Q: What does r²SCAN+rVV10 give for the reaction Hf-O + HCl → Hf-Cl + H-O of one molecule with one Hf-O bond in a-HfSiO4 (at one 2.11 Å bond picked as typical, with the attacked Hf bonded to 6 O, and the leaving O to 1 Si and 2 Hf at angles of 92° and 135° to the bond, in the product) (remark: a learned potential made the glass; other bonds change too; the attacked bond doesn't fully break)?
A: The Bader atomic charge Q of the attacked hafnium centre is 2.64 e, the QTAIM charge of the leaving O atom is -1.46 e, the Bader charge q of the Cl from the incoming molecule is -0.66 e and the net Bader charge on the transferring H is 0.64 e.

Task: estimate the r²SCAN+rVV10 result for the reaction Hf-N + H2O → Hf-OH + H-N of one molecule with one Hf-N bond in a-Hf2Si2O5N2 (at one 2.01 Å bond picked for a low transition state, with the attacked Hf bonded to 3 O and 2 N, and the leaving N to 4 Hf at angles of 96°, 103° and 151° to the bond, before the molecule comes) (remark: a learned potential made the glass).
Answer: Bader atomic charge Q of the attacked hafnium centre 2.42 e and QTAIM charge of the leaving N atom -1.72 e

Q: What does r²SCAN+rVV10 give for the reaction Hf-O + H2O → Hf-OH + H-O of one molecule with one Hf-O bond in a-HfO2 (molecular precursor state for attack at Hf bonded to 6 O, leaving O bonded to 3 Hf at 106° and 147° to the target bond, a single 2.08 Å bond selected for low TS energy) (remark: a learned potential made the glass; other bonds change too)?
A: The Bader atomic charge Q of the attacked hafnium centre is 2.68 e, the QTAIM charge of the leaving O atom is -1.31 e, the Bader charge q of the O from the incoming molecule is -1.33 e and the net Bader charge on the transferring H is 0.67 e.

Q: What does r²SCAN+rVV10 give for the reaction Hf-O + H2O → Hf-OH + H-O of one molecule with one Hf-O bond in a-HfAl2O5 (at one 2.07 Å bond picked for a low transition state, with the attacked Hf bonded to 7 O, and the leaving O to 2 Al and 1 Hf at angles of 103° and 104° to the bond, at the transition state) (remark: a learned potential made the glass; other bonds change too; the attacked bond doesn't fully break)?
A: The Bader atomic charge Q of the attacked hafnium centre is 2.61 e, the QTAIM charge of the leaving O atom is -1.41 e, the Bader charge q of the O from the incoming molecule is -1.34 e and the net Bader charge on the transferring H is 0.64 e.